- thallium silver bismuth bromide TlAgBiBr₆ [#163]: r2SCAN+rVV10 CIE 1976 lightness 47, CIELAB a* 1, b* coordinate in CIELAB colour space -5, colour coordinate C* (CIELAB) 5